Task: estimate the DFT-r2SCAN result for N-site-doped AlN (P63mc, [Se]/([Se]+[N]) = 6.25%, N_Se = 3.0×10²¹ cm⁻³) (periodic array of neutral dopants, at the undoped r2SCAN lattice, no spin-orbit coupling) (remark: not checked against measurements; the structure may be peculiar to so small a cell).
Answer: calculated lowest majority-spin in-gap impurity band centre, E − E_VBM 0.15 eV, calculated E_IB,bottom − E_V for the lowest majority-spin impurity band in the gap -0.27 eV, calculated lowest spin-majority gap impurity band, upper edge above the VBM 0.51 eV, lowest in-gap impurity-band filling (majority spin) 100 %, localisation on the Se atom of the lowest majority-spin in-gap impurity band 35 % and Se-neighbor weight of the lowest impurity band in the majority-spin gap 11 %

Task: estimate the DFT-r2SCAN result for GaAs (F-43m) with Ti on 3.12% of the Ga sites (6.9×10²⁰ cm⁻³) (periodic array of neutral dopants, at the undoped r2SCAN lattice, site symmetry -42m, no spin-orbit coupling) (remark: not checked against measurements; another form is close in energy, and other methods may prefer it).
Answer: calculated lowest majority-spin in-gap impurity band centre, E − E_VBM 0.52 eV, calculated E_IB,bottom − E_V for the lowest majority-spin impurity band in the gap 0.46 eV, calculated lowest spin-majority gap impurity band, upper edge above the VBM 0.54 eV, lowest in-gap impurity-band filling (majority spin) 100 %, localisation on the Ti atom of the lowest majority-spin in-gap impurity band 80 % and Ti-neighbor weight of the lowest impurity band in the majority-spin gap 3 %